First-principles data

Formula	Symmetry	System	Theory	Remark	Result	measured
SrTa₂V₂O₁₁	Cm	tantalum-site zirconium (Zr_Ta) (site 2 of 2), site fraction 1/4	HSE06	doubtful: a hybrid seldom loses a moment, so this one has probably kept a false state from its start	calculated widest gap near the Fermi level 3.502 eV; calculated gap between filled and empty levels 0.000 eV; net spin moment of the cell 0.000 μB; largest spin moment on one atom 0.230 μB	-
Sc₂Se	P3̄m1	selenium-site phosphorus (PSe), site fraction 1/9	HSE06	-	substitution energy 0.4 eV	-
kesterite Cu₂ZnSnSe₄	I4̄	selenium-site iodine (ISe), site fraction 1/20	HSE06	doubtful	net spin moment of the cell 0.250 μB; largest spin moment on one atom 0.056 μB	-
ScZrGe₄	Amm2	(010) slab, 3.8 Å thick	r2SCAN	-	surface energy 1.4 J/m²	-
Nb5W4	I4/mmm	(110) surface, 13.7 Å film	PBEsol	-	surface energy 2.8 J/m²	-
Mn₂Cl₂BrI	Cm	neutral chlorine-site vacancy (VCl) (site 1 of 2), 24-atom simulation cell, with respect to the elemental phases	MACE-MPA-0 (machine-learned potential)	doubtful: it includes the strain energy of another functional's geometry	formation energy 3.1 eV	-
Cs₂IrFCl₅	I4mm	-	r2SCAN	-	formation energy -1.6 eV per atom	-
WTi₂SnS₈	C2/m	neutral tin antisite on the titanium site (SnTi), 36-atom simulation cell, with respect to the elemental phases	r2SCAN	-	formation energy 3.2 eV	-
Ga₄Al₄N₇P	Pm	neutral gallium-site vacancy (VGa) (site 4 of 4), 32-atom supercell	optB88-vdW	doubtful: the moment doesn't fit the electron count, so bands are partly filled on this k-mesh	net spin moment of the cell 1.5 μB; largest spin moment on one atom 0.557 μB	-
ZnSe	R3m	(11-20) surface, 9.9 Å film	mBEEF	doubtful: it includes the strain energy of another functional's geometry	surface energy 0.3 J/m²	ZnSe (F-43m): surface energy 0.6 J/m² ((110) face, fracture energy, fracture experiments)
Ac₄Cd₄AsP₃O₄	I4mm	-	r2SCAN	-	hole mass (harmonic mean over directions) 0.366 m_e; energy of mixing from AcCdPO and AcCdAsO in the P4/nmm structure 0.976 meV/atom	-
YNiO3	Pnma	(001) surface, 5.1 Å film	PBEsol	-	electron affinity 5.3 eV	-